Computed values

With DD-PBE0 on HSE06 geometries, we obtain for Pb incorporated on the Zr sublattice in monoclinic zirconia in P2₁/c (charge +1, spin 1/2, about C1 symmetry, nucleus: Zr with 7 O at 2.08 to 2.23 Å, 2.08 Å from the atom with the most spin) (remark: the isotropic part lacks core polarization) an axial ⁹¹Zr hyperfine coupling b (A∥ = a + 2b) of -0.62 MHz.
With PBEsol on HSE06 geometries, we obtain for Y incorporated on the Hf sublattice complexed with the O vacancy in ordered Hf₀.₅Zr₀.₅O₂ in Pc (polar orthorhombic phase, Hf and Zr in alternate (001) planes, charge 0, spin 1/2, on the O site with 2 Hf and 1 Zr at a mean 2.11 Å, about C1 symmetry, nucleus: Zr with 6 O at 2.03 to 2.22 Å, with the most spin) (remark: the isotropic part lacks core polarization) an axial ⁹¹Zr hyperfine coupling b (A∥ = a + 2b) of -12.7 MHz.